Computed values

| Crystal | Case | Theory | Remark | Minimum adsorbate–substrate bond length d(F–W) [Å] | Maximum bond length r_max(F–W_surf) [Å] | Height h above the top non-H atom of the adsorbate-free slab [Å] |
|---|---|---|---|---|---|---|
| clean W(110) surface | F atom (bonded to 2 W of the surface) of the adsorbed product of the step MoF6 → MoF5* + F*, surface concentration Γ = 0.88 nm⁻² | r2SCAN+rVV10 | the product may have lower forms | 2.09 | 2.13 | 1.6 |